DFT results

Q: What does transition-state theory on optB88-vdW//r2SCAN+rVV10 give for tetrakis(dimethylamido)titanium adsorbed on a full inhibitor layer of bis(dimethylamino)dimethylsilane (bound by SiMe2(NMe2)2 + H* → SiC4H12N* + C2H7N; 2.0 per nm²) on amorphous TiO2 with 4.1 OH per nm² (1.46 nm² cell, gas at 10 Pa) (remark: not checked against measurements; one patch of a glass that a learned potential made; with estimated vibrations)?
A: The lg θ$_{eq}$ for molecular adsorption at 250 °C, with no reactions considered is -4.6.

Q: What does DFT (PBEsol) give for cation-deficient wurtzite Al$_{0.75}$Sc$_{0.25}$N with 2.08% of cation sites vacant to compensate Si on 6.25% of cation sites ((0001)-oriented film at +3% biaxial strain, single Al$_{32}$Sc$_{12}$Si$_3$N$_{48}$ special quasirandom structure, monodomain) (remark: not checked against measurements)?
A: The C$_{11}$ is 275 GPa, the C$_{12}$ is 118 GPa, the C$_{13}$ is 113 GPa, the C$_{33}$ is 113 GPa and the C$_{44}$ is 112 GPa.

Task: estimate the r2SCAN + Boltzmann transport with a constant relaxation time result for RhSi in Pnma (r2SCAN structure, axes b < a < c) (remark: this method missed its lab check on Hall coefficients for a constant mean free path; the mean Hall coefficient's sign depends on the scattering that is assumed; so anisotropic that a polycrystal's value can lie far from the mean).
Answer: ordinary low-field Hall coefficient R$_H$ for B ∥ a at 295 K (negative for electrons) 3.08 ×10⁻¹⁰ m³/C, low-field ordinary Hall constant at 295 K for a field applied along the b direction (positive if hole-like) 0.047 ×10⁻¹⁰ m³/C, low-field ordinary Hall coefficient R$_H$ at 295 K for B ∥ c 4.18 ×10⁻¹⁰ m³/C and ordinary Hall coefficient R$_0$ in the weak-field limit at 295 K, averaged over directions (negative for electron-like carriers) 2.44 ×10⁻¹⁰ m³/C

Q: What does transition-state theory on rev-vdW-DF2//r2SCAN+rVV10 give for the reaction N-H* + MoCl5 → N-MoCl4* + HCl at a full inhibitor layer of methanesulfonic acid (bound by MeSO3H + NH2* → CH3SO3* + NH3; 3.4 per nm²) on non-crystalline Si$_3$N$_4$ with 4.3 surface NH$_2$ and 4.3 surface NH per square nanometer (1.16 nm² surface unit cell, gas-phase pressure of 10 Pa) (remark: not checked against measurements; an unconfirmed saddle; its edge-sharing tetrahedra may be unusually reactive; one patch of a glass that a learned potential made; the slab has a lower form; with estimated vibrations)?
A: The Arrhenius parameter E$_a$ for the rate constant from the adsorbed state at 400 °C is 2.19 eV, the log10 of the rate constant from the adsorbed state in s⁻¹ at 400 °C is -3.2, the base-10 logarithm of the reverse rate coefficient in s⁻¹ at 400 °C is -0.2 and the base-10 logarithm of the reactive sticking coefficient, 400 °C is -17.7.

Q: What does PBEsol (partly with r2SCAN force constants) + T-matrix and Boltzmann transport give for a Pd-for-C substitution (PdC) in zinc-blende SiC (charge +2, defect conc. 1E20 cm-3, w/o free-carrier scattering) (remark: the same calculation in r2SCAN missed its lab check on dopants that give free carriers; from a small supercell, whose images affect the defect strongly)?
A: The mode-averaged phonon scattering rate at 2 THz due solely to defect-induced mass disorder is 1.1 ns⁻¹, the mode-averaged phonon scattering rate at 3 THz due solely to defect-induced mass disorder is 9.1 ns⁻¹, the mode-averaged phonon scattering rate at 4 THz due solely to defect-induced mass disorder is 69 ns⁻¹, the mode-averaged phonon scattering rate at 6 THz due solely to defect-induced mass disorder is 260 ns⁻¹, the mode-averaged phonon scattering rate at 8 THz due solely to defect-induced mass disorder is 79 ns⁻¹ and the mode-averaged phonon scattering rate at 12 THz due solely to defect-induced mass disorder is 83 ns⁻¹.

Task: estimate the HSE06+D3(BJ) result for an O vacancy near the interface of amorphous HfO$_2$ on monolayer WS$_2$ (d = 4.2 Å from interface 1 into a-HfO$_2$, local coordination 3 × Hf) (remark: one site in one model; shallow levels aren't counted; a lower structure may be missing).
Answer: stable net charge for a Fermi energy anywhere between the band edges of the WS$_2$ monolayer 2 e

Q: What does transition-state theory with Eckart tunneling on PBE0-D3(BJ)//ωB97X-D3(BJ) give for the gas-phase protolysis MoCp(CO)2(NO) + HCOOH → Mo(HCOO)(CO)2(NO) + CpH (remark: the same calculation in ωB97M-V missed its lab check on rates)?
A: The log10(k$_∞$/cm³ molecule⁻¹ s⁻¹) at 100 °C is -31.4, the log10(k$_∞$/cm³ molecule⁻¹ s⁻¹) at 200 °C is -28.0, the log10(k$_∞$/cm³ molecule⁻¹ s⁻¹) at 300 °C is -25.7 and the log10(k$_∞$/cm³ molecule⁻¹ s⁻¹) at 400 °C is -24.0.

Q: What does RPBE + defect scattering theory give for W on Mo's site in Mo in Im-3m (remark: spin-orbit coupling would change it)?
A: The dilute-limit defect resistivity per at.% is 0.051 μΩ cm per at.%.

Q: What does DFT (r2SCAN) give for an O atom (bonded to 3 In and 1 Zn; 3.95 Å from the defect) at an O vacancy holding two H (charge +2; as one H on metal and a hydroxyl; the missing O was bonded to 2 In, 1 Ga and 1 Zn; nearest metals Ga at 1.9 Å, Zn at 2.4 Å, In at 2.7 Å, In at 3.0 Å and In at 3.7 Å) in amorphous phase of In-Ga-Zn-O with 3:2:1 cation stoichiometry (remark: such values missed their lab check; a learned potential made the glass)?
A: The ¹⁷O NMR quadrupolar coupling parameter C_Q is 1.72 MHz and the electric field gradient asymmetry parameter is 0.56.

Task: estimate the HSE06 on r2SCAN+rVV10 geometries result for a free-standing (010) slab of polar orthorhombic (Pca21) ZrO$_2$ with 6 cation layers (ε$_{biaxial}$ = +1.5%, bare slab, polar axis ∥ [001]) (remark: this method missed its lab check; it may have no barrier to the lower form; only metastable; the k-mesh can miss a band edge).
Answer: ionization energy from the bulk VBM averaged over both surfaces 8.52 eV

Task: estimate the DFT (r2SCAN) result for a substitutional Ni atom (NiC) in cubic diamond (C) (overall spin moment 2 μB when the defect charge is 0, 3 μB when it is -1) (remark: the spin is unsure; such values missed their lab check).
Answer: PL FWHM (0 K, electron capture, initial charge 0) 0.22 eV

Task: estimate the DFT (r2SCAN) result for an O atom (bonded to 1 In and 2 Ga; to 1 In, 2 Ga and 1 Zn without the defect; 3.49 Å from the defect) at an O vacancy (charge +2; the missing O was bonded to 2 In and 1 Ga; nearest metals In at 2.5 Å, Ga at 3.0 Å, In at 3.0 Å, Zn at 3.1 Å and In at 3.3 Å) in a-InGaZnO$_4$ at a low density of 5.53 g/cm³ (remark: not checked against measurements; a learned potential made the glass; without the cell's charged background, about 0.2 eV higher per unit of positive charge; with the core hole its sign may differ).
Answer: initial-state contribution to the O 1s binding energy shift from the average over O atoms in the defect-free film 0.24 eV and change in the atom's initial-state O 1s binding energy on introducing the defect -0.12 eV